Computed values

Formula; Case; Functional; Si–N(leaving group) distance [angstrom]; Magnitude of the imaginary vibrational frequency [cm^-1]
third transition state in the aqueous cleavage of the Si-N bond of Si(OPO(OH)2)(OH)2-NHSiH3 (a cluster model of nitride in phosphoric acid) by HF with H3PO4; "3 further explicit waters, etchant at 1 mol/L, its parts already together, associative path; at this point: Si-O breaks"; B3LYP-D4/C-PCM; 1.863; 61